{"compound": "rhombohedral chromic chloride", "system": "Cd dopant on a Cr site, site fraction 1/8", "method": "rev-vdW-DF2", "total spin magnetic moment of the cell [μB]": 20, "largest on-site spin moment [μB]": 2.817}
{"compound": "tetragonal strontium hafnium oxide", "space_group": "I4/mcm, #140", "system": "Rh dopant on a Sr site, site fraction 1/6", "method": "SOGGA", "total spin magnetic moment of the cell [μB]": 3.002, "largest on-site spin moment [μB]": 2.228}
{"compound": "C15 UIr2", "system": "La dopant on a U site, site fraction 1/8", "method": "r2SCAN", "remark": "doubtful", "total spin magnetic moment of the cell [μB]": 14.37}
{"compound": "BiGaO3", "space_group": "Pmc2_1, #26", "system": "Ge dopant on a Bi site, site fraction 1/6", "method": "LDA", "total spin magnetic moment of the cell [μB]": 0.976, "largest on-site spin moment [μB]": 0.528}
{"compound": "CdAl2SnO6", "space_group": "R3", "system": "neutral Al-on-Sn antisite, 40-atom cell", "method": "PBEsol", "total spin magnetic moment of the cell [μB]": 0.988, "largest on-site spin moment [μB]": 0.075}
{"compound": "In3N2As", "space_group": "P3m1, #156", "system": "Ge dopant on an As site (site 2 of 2), site fraction 1/6", "method": "PBEsol", "remark": "doubtful: the moment doesn't fit the electron count, so bands are partly filled on this k-mesh", "total spin magnetic moment of the cell [μB]": 0.625, "largest on-site spin moment [μB]": 0.076}
{"compound": "6H-zinc monosulfide", "space_group": "P6_3mc, #186", "system": "Sb dopant on a S site (site 1 of 3), site fraction 1/24", "method": "r2SCAN", "remark": "doubtful: the moment doesn't fit the electron count, so bands are partly filled on this k-mesh", "total spin magnetic moment of the cell [μB]": 0.778, "largest on-site spin moment [μB]": 0.209}
{"compound": "tetragonal strontium titanium trioxide", "system": "Ru dopant on a Sr site, site fraction 1/8", "method": "PBEsol", "total spin magnetic moment of the cell [μB]": 4, "largest on-site spin moment [μB]": 2.811}
{"compound": "orthorhombic-II hafnium(IV) oxide", "system": "Ca dopant on a Hf site, site fraction 1/16", "method": "RS-DDH", "total spin magnetic moment of the cell [μB]": 2}
{"compound": "ZrBrCl", "system": "Se substituting for Cl in a sheet, 12.5% Se", "method": "PBEsol", "total spin magnetic moment of the cell [μB]": 1, "largest on-site spin moment [μB]": 0.228}
{"compound": "WMo2VTe8", "space_group": "P3m1", "system": "neutral Te vacancy (site 2 of 8), 36-atom cell", "method": "rVV10", "total spin magnetic moment of the cell [μB]": 4.977, "largest on-site spin moment [μB]": 1.018}
{"compound": "Lu2C3N6", "space_group": "R32, #155", "system": "Ge dopant on a N site, site fraction 1/18", "method": "r²SCAN+rVV10", "total spin magnetic moment of the cell [μB]": 1, "largest on-site spin moment [μB]": 0.100}
{"compound": "SiC (carborundum)", "space_group": "P3m1, #156", "system": "Ir dopant on a Si site (site 5 of 5), site fraction 1/20", "method": "TM", "remark": "doubtful", "total spin magnetic moment of the cell [μB]": 0.500, "largest on-site spin moment [μB]": 0.192}
{"compound": "Be2PN3", "space_group": "Cmc2_1, #36", "system": "Se dopant on a N site (next to 3 Be and 1 P), site fraction 1/18", "method": "PBEsol", "remark": "doubtful: two programs disagree under PBEsol", "total spin magnetic moment of the cell [μB]": 0.926}
{"compound": "SrMg2N2", "space_group": "P4mm", "system": "Si substituting for N (site 2 of 2), 1 in 16", "method": "r2SCAN", "total spin magnetic moment of the cell [μB]": 0.999, "largest on-site spin moment [μB]": 0.185}
{"compound": "CuZnF5", "space_group": "C2/c, #15", "system": "neutral F vacancy (site 1 of 3), supercell size: 28 atoms", "method": "WC", "remark": "not the ground state; doubtful: the moment doesn't fit the electron count, so bands are partly filled on this k-mesh", "total spin magnetic moment of the cell [μB]": 4.897, "largest on-site spin moment [μB]": 0.987}